Crystal	Space group	Functional	μ0M [T]	Fermi-level spin polarization [%]
AuFe2MnN	P4/mmm	r2SCAN	1.74	-51